B20 CoSi (P213), Zn substituting for Co, 1 in 16; PW91 (remark: doubtful: the moment doesn't fit the electron count, so bands are partly filled on this k-mesh); net spin moment of the cell 0.509 μB; largest spin moment on one atom 0.047 μB
Pb3MgO4 (P4mm), Tl-for-Pb substitution (TlPb) (site 3 of 3), 1/12 substitution; rev-vdW-DF2 (remark: doubtful: the moment doesn't fit the electron count, so bands are partly filled on this k-mesh); net spin moment of the cell 0.565 μB; largest spin moment on one atom 0.058 μB
ZrHf3O8 (P1), N-for-O substitution (NO) (site 8 of 8), 1/16 substitution; r²SCAN; net spin moment of the cell 1 μB; largest spin moment on one atom 0.644 μB
Mg4GeSnO8 (P3m1), Li substituting for Mg (site 2 of 2), 1 in 8; PBE; net spin moment of the cell 0.997 μB; largest spin moment on one atom 0.177 μB
MoWS3Te (Imm2), neutral Mo vacancy (VMo) (site 1 of 2), 24-atom host supercell; PBEsol; net spin moment of the cell 0.000 μB; largest spin moment on one atom 0.000 μB
Cr3Li2TeO8 (R-3m), Mn-for-Cr substitution (MnCr), 1/6 substitution; PBEsol; net spin moment of the cell 17 μB; largest spin moment on one atom 3.580 μB
Ba3NBi (Pm-3m), C-for-N substitution (CN), 25% C doping; PBE+D4; net spin moment of the cell 0.926 μB
AlGa2N3 (I-4m2), Ge-for-N substitution (GeN) (next to 4 Ga), 1/15 substitution; TASK; net spin moment of the cell 1 μB; largest spin moment on one atom 0.161 μB